First-principles data

| Compound | Case | Functional | Remark | Maximum attractive force on the departing F atom [eV/Å] | Upward displacement of the F atom at maximum force [angstrom] | Ejection angle from the surface normal as the F clears the surface [degrees] | Surface-parallel component of the F kinetic energy at escape [eV] | Slab KE as F clears the surface [eV] | Largest slab-atom displacement at the moment the ejected F comes clear [angstrom] |
|---|---|---|---|---|---|---|---|---|---|
| molybdenum (110) (clean starting surface, added fluorine coverage 4.8 nm⁻²) | recoil ejection of F from the surface, kick along the outward normal to the F atom, which has 3 F-Mo bonds to the surface and is outermost, 0.84 nm² cell at 0 K, one trajectory after a recoil of 5.613 eV | r2SCAN molecular dynamics | the fragment may still share charge with the slab where its flight was stopped | 2.67 | 0.80 | 4 | 0.00 | 0.11 | 0.13 |